First-principles data

1. silver rhodium iridium oxide (AgRhIrO6) in P-31c: r2SCAN average Bader charge of Ag 1.07 e, average Bader charge of Rh 1.71 e, average Bader charge of Ir 2.19 e, average Bader charge of O -0.83 e
2. K3Na2BiF9 in P-3m1: r2SCAN average Bader charge of K 0.90 e, average Bader charge of Na 0.90 e, average Bader charge of Bi 2.53 e, average Bader charge of F -0.78 e
3. Ag3GeF8 in C222: r2SCAN average Bader charge of Ag 0.98 e, average Bader charge of Ge 2.78 e, average Bader charge of F -0.72 e
4. intermetallic Hf2Cu2Al in P4/mbm: r2SCAN average Bader charge of Hf 1.49 e, average Bader charge of Cu -1.68 e, average Bader charge of Al 0.38 e
5. intermetallic Zr3Mn2Pt in P4/mmm: r2SCAN average Bader charge of Zr 1.18 e, average Bader charge of Mn -0.87 e, average Bader charge of Pt -1.80 e
6. palladium platinum germanide (PdPt6Ge) in Fmmm: r2SCAN average Bader charge of Pd 0.08 e, average Bader charge of Pt -0.14 e, average Bader charge of Ge 0.75 e
7. Ba2YbBiO6 in R-3: r2SCAN average Bader charge of Ba 1.59 e, average Bader charge of Yb 2.14 e, average Bader charge of Bi 2.59 e, average Bader charge of O -1.32 e
8. NbVPt2 in Cmmm: r2SCAN average Bader charge of Nb 1.17 e, average Bader charge of V 1.09 e, average Bader charge of Pt -1.13 e
9. yttrium silicide (Y2Si) in Pnma: r2SCAN average Bader charge of Y 1.28 e, average Bader charge of Si -2.56 e
10. Rh2Te2IBr in Cm: r²SCAN+rVV10 average Bader charge of Rh 0.04 e, average Bader charge of Te 0.27 e, average Bader charge of I -0.19 e, average Bader charge of Br -0.43 e
11. In6AsO12 in R-3: r2SCAN average Bader charge of In 2.00 e, average Bader charge of As 2.86 e, average Bader charge of O -1.24 e
12. CoNi2Bi2S2 in C2/m: r2SCAN average Bader charge of Co 0.26 e, average Bader charge of Ni 0.12 e, average Bader charge of Bi 0.48 e, average Bader charge of S -0.73 e
13. sodium zirconium osmium oxide (Na2ZrOsO6) in Fm-3m: r2SCAN average Bader charge of Na 0.91 e, average Bader charge of Zr 2.64 e, average Bader charge of Os 2.66 e, average Bader charge of O -1.19 e
14. CrLa2SbO7 in Imma: r²SCAN+U average Bader charge of La 2.16 e, average Bader charge of Cr 1.91 e, average Bader charge of Sb 3.04 e, average Bader charge of O -1.32 e
15. intermetallic Ba2Zn3InAl4 in P-4m2: r2SCAN average Bader charge of Ba 1.16 e, average Bader charge of Zn -0.90 e, average Bader charge of In -0.81 e, average Bader charge of Al 0.30 e
16. Li3AlH6 in R-3: r2SCAN average Bader charge of Li 0.89 e, average Bader charge of Al 2.37 e, average Bader charge of H -0.84 e
17. rhodium indium tin sulfide (Rh3InSnS2) in R-3m: r2SCAN average Bader charge of Rh -0.19 e, average Bader charge of In 0.88 e, average Bader charge of Sn 0.83 e, average Bader charge of S -0.57 e
18. intermetallic Sr2Cu15Zn2 in R-3m: r2SCAN average Bader charge of Sr 1.35 e, average Bader charge of Cu -0.20 e, average Bader charge of Zn 0.16 e
19. intermetallic BaAg2Au2 in I4/mmm: r2SCAN average Bader charge of Ba 1.37 e, average Bader charge of Ag -0.02 e, average Bader charge of Au -0.67 e
20. Fe5Si in Cmmm: r2SCAN average Bader charge of Fe 0.05 e, average Bader charge of Si -0.25 e
21. Au2SiTe4 in I-42m: r²SCAN+rVV10 average Bader charge of Au -0.28 e, average Bader charge of Si 0.78 e, average Bader charge of Te -0.06 e
22. Rh4Pd2Sn2B in I4/mmm: r2SCAN average Bader charge of Rh -0.35 e, average Bader charge of Pd -0.30 e, average Bader charge of Sn 0.86 e, average Bader charge of B 0.27 e
23. Ni3PS in P21/m: r2SCAN average Bader charge of Ni 0.32 e, average Bader charge of P -0.33 e, average Bader charge of S -0.65 e
24. intermetallic RhPd2Pt6 in C2/m: r2SCAN average Bader charge of Rh 0.27 e, average Bader charge of Pd 0.12 e, average Bader charge of Pt -0.08 e
25. potassium rhodium oxide (KRhO2) in P63/mmc: r2SCAN average Bader charge of K 0.82 e, average Bader charge of Rh 1.27 e, average Bader charge of O -1.04 e
26. V2MnAg2BaO8 in P-3: r²SCAN+U average Bader charge of Ag 0.68 e, average Bader charge of Ba 1.66 e, average Bader charge of Mn 1.64 e, average Bader charge of V 2.23 e, average Bader charge of O -1.14 e
27. CrCs2IF6 in I4/mmm: r²SCAN+U average Bader charge of Cs 0.92 e, average Bader charge of Cr 2.05 e, average Bader charge of I 0.71 e, average Bader charge of F -0.77 e
28. potassium lithium cadmium oxide (KLiCd3O4) in Cm: r2SCAN average Bader charge of K 0.82 e, average Bader charge of Li 0.89 e, average Bader charge of Cd 1.15 e, average Bader charge of O -1.29 e
29. Ca4AcO10B3 in Cm: r2SCAN average Bader charge of Ca 1.62 e, average Bader charge of Ac 2.29 e, average Bader charge of B 2.40 e, average Bader charge of O -1.60 e
30. intermetallic BaLaMg2In2 in P-3m1: r2SCAN average Bader charge of Ba 1.24 e, average Bader charge of La 1.12 e, average Bader charge of Mg 1.16 e, average Bader charge of In -2.34 e
31. intermetallic Pd9CuAg2 in P4/mmm: r2SCAN average Bader charge of Pd -0.07 e, average Bader charge of Cu 0.32 e, average Bader charge of Ag 0.16 e
32. silver gold vanadium sulfide (AgAuV2S4) in P-3m1: r2SCAN average Bader charge of Ag 0.30 e, average Bader charge of Au 0.16 e, average Bader charge of V 1.43 e, average Bader charge of S -0.83 e